DFT results

[DFT-PBEsol] hexagonal ordered Hf₀.₅Zr₀.₂₅Ti₀.₂₅N (space group P6̄m2): C33 = 579.9 GPa, C44 = 116.6 GPa, Poisson's ratio (Voigt–Reuss–Hill average) = 0.255, v_L (polycrystal) = 6.844 km/s, v_t (polycrystal) = 3.927 km/s, elastic-constant Debye temperature T_D = 583.7 K
[DFT-PBEsol] hexagonal Zn₆ZrSc (space group P6̄m2): C33 = 203.4 GPa, C44 = 48.46 GPa, Poisson's ratio (Voigt–Reuss–Hill average) = 0.372
[DFT-PBEsol] rhombohedral RuBaAs₂ (space group R3̄m): C33 = 105.3 GPa, C44 = 43.19 GPa, polarization-averaged intraband plasma energy = 3.375 eV, in-plane Drude plasma frequency = 3.957 eV, ħω_p,c = 1.689 eV, direction-averaged ρλ = 20.72 10⁻¹⁶ Ω m²
[DFT-PBEsol] tetragonal Nb₅ZrC₆ (space group P4/mmm): C33 = 693.9 GPa, C44 = 176.2 GPa, Poisson's ratio (Voigt–Reuss–Hill average) = 0.220, v_L (polycrystal) = 8.709 km/s, v_t (polycrystal) = 5.216 km/s, elastic-constant Debye temperature T_D = 766.4 K
[DFT-PBEsol] tetragonal WTa₂C₂Si (space group I4mm): C33 = 388.3 GPa, C44 = 92.74 GPa, polarization-averaged intraband plasma energy = 4.149 eV, in-plane Drude plasma frequency = 5.017 eV, ħω_p,c = 1.136 eV, direction-averaged ρλ = 13.37 10⁻¹⁶ Ω m²
[DFT-HSE06] TaPd2Zn (space group P4/mmm): C33 = 228.6 GPa, C44 = 105.5 GPa, Poisson's ratio (Voigt–Reuss–Hill average) = 0.314, v_L (polycrystal) = 4.701 km/s, v_t (polycrystal) = 2.448 km/s, elastic-constant Debye temperature T_D = 330.1 K
[DFT-HSE06] rhombohedral Al₃NiMo₂ (space group R3̄m): C33 = 443.5 GPa, C44 = 128.2 GPa, Poisson's ratio (Voigt–Reuss–Hill average) = 0.215, v_L (polycrystal) = 7.437 km/s, v_t (polycrystal) = 4.480 km/s, elastic-constant Debye temperature T_D = 617.4 K
[DFT-r2SCAN] rhombohedral RhGdH₆ (space group R3̄m): C33 = 129.0 GPa, C44 = 39.93 GPa, largest single-site spin moment (m_max) = 6.765 μ_B, Poisson's ratio (Voigt–Reuss–Hill average) = 0.246, v_L (polycrystal) = 4.683 km/s, v_t (polycrystal) = 2.719 km/s
[DFT-r2SCAN] Ca2Zn2SiAs (space group P-6m2): C33 = 69.67 GPa, C44 = 27.63 GPa, polarization-averaged intraband plasma energy = 3.199 eV, in-plane Drude plasma frequency = 3.631 eV, ħω_p,c = 2.078 eV, direction-averaged ρλ = 20.26 10⁻¹⁶ Ω m²
[DFT-PBEsol] Rb2NaAlF6 (space group P-3m1): C33 = 54.03 GPa, C44 = 5.59 GPa, Poisson's ratio (Voigt–Reuss–Hill average) = 0.223, v_L (polycrystal) = 3.049 km/s, v_t (polycrystal) = 1.821 km/s, elastic-constant Debye temperature T_D = 230.6 K
[DFT-PBEsol] rhombohedral BiCa₂SbO₆ (space group R3̄): C33 = 169.2 GPa, C44 = 58.41 GPa, Poisson's ratio (Voigt–Reuss–Hill average) = 0.294, v_L (polycrystal) = 5.854 km/s, v_t (polycrystal) = 3.162 km/s, elastic-constant Debye temperature T_D = 435.5 K
[DFT-PBEsol] Sr2Cd2SiGe (space group P4mm): C33 = 81.71 GPa, C44 = 29.92 GPa, ħω_p,c = 0.958 eV, Poisson's ratio (Voigt–Reuss–Hill average) = 0.239, v_L (polycrystal) = 4.001 km/s, v_t (polycrystal) = 2.344 km/s
[DFT-HSE06] rhombohedral RuTi₄ (space group R3̄m): C33 = 329.1 GPa, C44 = 76.50 GPa, Poisson's ratio (Voigt–Reuss–Hill average) = 0.275, v_L (polycrystal) = 6.592 km/s, v_t (polycrystal) = 3.672 km/s, elastic-constant Debye temperature T_D = 484.3 K
[DFT (LDA)] hexagonal WS₂O (space group P6/mmm): C33 = 447.5 GPa, C44 = 32.77 GPa, maximum zone-centre vibrational frequency of the computational cell = 668.8 1/cm, Poisson's ratio (Voigt–Reuss–Hill average) = 0.251, v_L (polycrystal) = 6.340 km/s, v_t (polycrystal) = 3.654 km/s
[DFT-r2SCAN] Sn6PbSi3 (space group R3m): C33 = 102.7 GPa, C44 = 25.25 GPa, Poisson's ratio (Voigt–Reuss–Hill average) = 0.267, v_L (polycrystal) = 3.957 km/s, v_t (polycrystal) = 2.233 km/s, elastic-constant Debye temperature T_D = 235.4 K
[DFT-PBEsol] trigonal Al₃Cu₂Rh (space group P3̄m1): C33 = 309.1 GPa, C44 = 52.72 GPa, polarization-averaged intraband plasma energy = 6.031 eV, in-plane Drude plasma frequency = 6.448 eV, ħω_p,c = 5.094 eV, direction-averaged ρλ = 12.18 10⁻¹⁶ Ω m²
[DFT-PBEsol] tetragonal NbCaNO₂ (space group P4mm): C33 = 83.92 GPa, C44 = 41.13 GPa, Poisson's ratio (Voigt–Reuss–Hill average) = 0.301, v_L (polycrystal) = 6.068 km/s, v_t (polycrystal) = 3.240 km/s, elastic-constant Debye temperature T_D = 454.0 K
[DFT-PBEsol] Zr3MoPt2 (space group P4/mmm): C33 = 245.6 GPa, C44 = 32.24 GPa, polarization-averaged intraband plasma energy = 4.538 eV, in-plane Drude plasma frequency = 4.614 eV, ħω_p,c = 4.382 eV, direction-averaged ρλ = 10.89 10⁻¹⁶ Ω m²
[DFT-PBEsol] SrCaWMoO8 (space group I-4): C33 = 113.5 GPa, C44 = 30.94 GPa, Poisson's ratio (Voigt–Reuss–Hill average) = 0.307, v_L (polycrystal) = 4.705 km/s, v_t (polycrystal) = 2.482 km/s, elastic-constant Debye temperature T_D = 346.3 K
[DFT-PBEsol] tetragonal Cu₂BeGeS₄ (space group I4̄2m): C33 = 131.5 GPa, C44 = 56.15 GPa, Poisson's ratio (Voigt–Reuss–Hill average) = 0.302, v_L (polycrystal) = 5.917 km/s, v_t (polycrystal) = 3.150 km/s, elastic-constant Debye temperature T_D = 408.7 K
[DFT-PBEsol] YZr2N3 (space group P-3m1): C33 = 422.8 GPa, C44 = 176.9 GPa, Poisson's ratio (Voigt–Reuss–Hill average) = 0.227, v_L (polycrystal) = 8.000 km/s, v_t (polycrystal) = 4.754 km/s, elastic-constant Debye temperature T_D = 675.7 K
[DFT-PBEsol] tetragonal Al₃Ni₄Hf (space group P4/mmm): C33 = 221.0 GPa, C44 = 98.37 GPa, Poisson's ratio (Voigt–Reuss–Hill average) = 0.322, v_L (polycrystal) = 5.715 km/s, v_t (polycrystal) = 2.927 km/s, elastic-constant Debye temperature T_D = 417.5 K
[DFT-PBEsol] tetragonal GaCd₂NaO₄ (space group I4̄2m): C33 = 75.44 GPa, C44 = 42.71 GPa, Poisson's ratio (Voigt–Reuss–Hill average) = 0.382, v_L (polycrystal) = 4.501 km/s, v_t (polycrystal) = 1.965 km/s, elastic-constant Debye temperature T_D = 270.3 K
[DFT-PBEsol] AgCu2SbTe4 (space group I-42m): C33 = 68.33 GPa, C44 = 22.60 GPa, Poisson's ratio (Voigt–Reuss–Hill average) = 0.358, v_L (polycrystal) = 3.490 km/s, v_t (polycrystal) = 1.641 km/s, elastic-constant Debye temperature T_D = 179.6 K
[DFT-HSE06] trigonal GaMg₂La₃ (space group P3̄m1): C33 = 93.21 GPa, C44 = 23.00 GPa, Poisson's ratio (Voigt–Reuss–Hill average) = 0.231, v_L (polycrystal) = 3.861 km/s, v_t (polycrystal) = 2.284 km/s, elastic-constant Debye temperature T_D = 243.6 K
[DFT-PBEsol] tetragonal sodium tetrathiotantalate (space group I4̄2m): C33 = 28.98 GPa, C44 = 6.45 GPa, Poisson's ratio (Voigt–Reuss–Hill average) = 0.389, v_L (polycrystal) = 3.351 km/s, v_t (polycrystal) = 1.429 km/s, elastic-constant Debye temperature T_D = 158.6 K
[DFT-PBEsol] trigonal Ba₂BO₃Cl (space group P3̄m1): C33 = 76.01 GPa, C44 = 14.24 GPa, maximum zone-centre vibrational frequency of the computational cell = 1208 1/cm, Poisson's ratio (Voigt–Reuss–Hill average) = 0.311, v_L (polycrystal) = 4.329 km/s, v_t (polycrystal) = 2.265 km/s
[DFT-HSE06] Y2PtNi (space group P4/mmm): C33 = 163.5 GPa, C44 = 32.68 GPa, Poisson's ratio (Voigt–Reuss–Hill average) = 0.323, v_L (polycrystal) = 4.133 km/s, v_t (polycrystal) = 2.112 km/s, elastic-constant Debye temperature T_D = 258.3 K
[DFT-PBEsol] tetragonal Cu₂SrSiS₄ (space group I4̄2m): C33 = 56.02 GPa, C44 = 25.98 GPa, Poisson's ratio (Voigt–Reuss–Hill average) = 0.351, v_L (polycrystal) = 4.857 km/s, v_t (polycrystal) = 2.325 km/s, elastic-constant Debye temperature T_D = 290.8 K
[HISS+SOC] trigonal CaRbSbCl₆ (space group P312): C33 = 12.02 GPa, C44 = 5.71 GPa, Poisson's ratio (Voigt–Reuss–Hill average) = 0.335, v_L (polycrystal) = 2.830 km/s, v_t (polycrystal) = 1.411 km/s, elastic-constant Debye temperature T_D = 144.9 K
[DFT-HSE06] hexagonal AlSc₃O (space group P6₃/mmc): C33 = 207.1 GPa, C44 = 60.17 GPa, Poisson's ratio (Voigt–Reuss–Hill average) = 0.212, v_L (polycrystal) = 7.432 km/s, v_t (polycrystal) = 4.493 km/s, elastic-constant Debye temperature T_D = 574.1 K
[DFT-HSE06] tetragonal ZnRhSc₂ (space group P4/mmm): C33 = 137.3 GPa, C44 = 68.78 GPa, Poisson's ratio (Voigt–Reuss–Hill average) = 0.275, v_L (polycrystal) = 5.428 km/s, v_t (polycrystal) = 3.024 km/s, elastic-constant Debye temperature T_D = 385.1 K